Calculated properties

compound & space group & case & theory & calculated smallest direct gap [eV] \\
\hline
monoclinic Al2InN3 & No. 9 & +1.5% biaxial strain in the (010) plane & PBE0@PBE & 3.785 \\
trigonal Sn2ZrS3Se3 & No. 156 & - & HSE06 & 1.608 \\